Simulation summary

| Compound | Space group | System | Functional | Computed band-gap energy [eV] |
|---|---|---|---|---|
| InSiTe3 | No. 162 | freestanding sheet, layer count 3 | GAM | 0.69 |
| intermetallic TaNb2Mo3 | No. 123 | (110)-oriented surface, film 4.5 angstroms in thickness | r2SCAN | 0.00 |